Simulation summary

When Ru(hcp)(0001) / a-W2N, about 10 Å, melt-quenched / Ru(hcp)(0001) (energetically most favorable of 3 small supercell samples, bottom-to-top layer order, in-plane alignment with close-packed rows parallel) is calculated with r²SCAN (remark: this method missed its lab check; a learned potential made the glass; it has moments that may be an artifact), the unrelaxed work of separation at the weakest rigid cut is 5.01 J/m^2, the relaxed W_sep, weakest rigid-cut plane is 4.44 J/m^2, the rigid W_sep at the lower Ru/W2N interface is 5.01 J/m^2 and the unrelaxed work of separation of the W2N/upper Ru interface is 5.55 J/m^2.

We ran r²SCAN+rVV10 on BuOH adsorbed on 4H-SiC(0001), with one OH on each top Si atom (coverage 1.02 per nm², intact) (remark: not checked against measurements; an idealized termination) and found that its E_slab+ads − E_slab − E_ads,free is -0.68 eV.

When the O atom (of those within 4 Å) whose 1s level changes most at an O vacancy (charge +2) in amorphous InGaZnO4 of low density (4.75 g/cm³) is calculated with r²SCAN with a full core hole (remark: such values missed their lab check; a learned potential made the glass; some sites include a lasting rearrangement of the glass), the O K-edge absorption centroid (528–548 eV, 1 eV broadening, calibrated to the measured ZnO peak, maximum over 15 sites) is 538.84 eV, the 1σ scatter in the centre of gravity of the oxygen K-edge absorption among 15 sites is 0.23 eV, the site-averaged O K-edge onset shift ΔE_onset (15 sites, relative to the same atom in the defect-free cell) is -0.12 eV, the displacement of the oxygen K-edge absorption threshold energy from the same atom's defect-free value, minimum over 15 sites is -1.16 eV, the displacement of the oxygen K-edge absorption threshold energy from the same atom's defect-free value, maximum over 15 sites is 0.81 eV and the SD (1σ) of the shift in O K-edge XANES onset energy over 15 sites is 0.52 eV.

When the reaction CH3C(CH2)O* → CH3CO* + CH2* on Cu(111) is calculated with RPBE//rev-vdW-DF2, the activation barrier relative to the adsorbed reactant is 1.61 eV.